Calculated properties

GLLB-SC run on Sr2ZnSn2OS6 (P-421m), on the r2SCAN structure finished: calculated band gap = 3.65 eV [experiment: band gap = 3.52 eV (tetragonal)]